Computed values

PET-MAD-S 1.6 (machine-learned potential) run on HfTi2C2 (space group R-3m) finished: elastic stiffness coefficient c44 = 59.25 GPa, Voigt-Reuss-Hill Poisson ratio ν_VRH = 0.256
SevenNet-l3i5 (machine-learned potential) run on Ba2Sc2Si2O (space group I4/mmm) finished: elastic stiffness coefficient c44 = 20.41 GPa, Voigt-Reuss-Hill Poisson ratio ν_VRH = 0.249, longitudinal acoustic velocity (polycrystalline average) = 3.872 km/s, polycrystalline transverse sound velocity = 2.239 km/s, Debye temperature from elastic constants = 252.3 K
WC run on AuCuIn2Te4 (space group I-42m) finished: elastic stiffness coefficient c44 = 24.74 GPa, Voigt-Reuss-Hill Poisson ratio ν_VRH = 0.345, longitudinal acoustic velocity (polycrystalline average) = 3.346 km/s, polycrystalline transverse sound velocity = 1.628 km/s, Debye temperature from elastic constants = 173.5 K
PET-OMat-S (machine-learned potential) run on ZnIn4As4S (space group R3m) finished: elastic stiffness coefficient c44 = 22.15 GPa, Voigt-Reuss-Hill Poisson ratio ν_VRH = 0.284, longitudinal acoustic velocity (polycrystalline average) = 4.024 km/s, polycrystalline transverse sound velocity = 2.209 km/s, Debye temperature from elastic constants = 241.5 K
PET-MAD-S 1.6 (machine-learned potential) run on Hf2WB2 (space group P4/mbm) finished: elastic stiffness coefficient c44 = 170.1 GPa, Voigt-Reuss-Hill Poisson ratio ν_VRH = 0.194, longitudinal acoustic velocity (polycrystalline average) = 5.319 km/s, polycrystalline transverse sound velocity = 3.277 km/s, Debye temperature from elastic constants = 453.5 K
PET-OMAD-S (machine-learned potential) run on TaTiSi2As2 (space group P4mm) finished: elastic stiffness coefficient c44 = 94.66 GPa, Voigt-Reuss-Hill Poisson ratio ν_VRH = 0.228, longitudinal acoustic velocity (polycrystalline average) = 5.917 km/s, polycrystalline transverse sound velocity = 3.513 km/s, Debye temperature from elastic constants = 463.7 K
PBEsol run on ordered Cd0.25Hg0.25Zn0.5Se (space group P3m1) finished: elastic stiffness coefficient c44 = 15.65 GPa, Voigt-Reuss-Hill Poisson ratio ν_VRH = 0.349, longitudinal acoustic velocity (polycrystalline average) = 3.612 km/s, polycrystalline transverse sound velocity = 1.738 km/s, Debye temperature from elastic constants = 198.1 K
PET-OMAD-S (machine-learned potential) run on In5P4As (space group I-4m2) finished: elastic stiffness coefficient c44 = 40.82 GPa, Voigt-Reuss-Hill Poisson ratio ν_VRH = 0.292, Vickers hardness (empirical model) = 4.568 GPa, longitudinal acoustic velocity (polycrystalline average) = 4.567 km/s, polycrystalline transverse sound velocity = 2.473 km/s, Debye temperature from elastic constants = 277.5 K